Calculated properties

According to r2SCAN, tetragonal Co₂FeNi (P4/mmm) (at the lattice parameters of FePt₂Ni) has a magnetic moment of 1.9 μB per atom.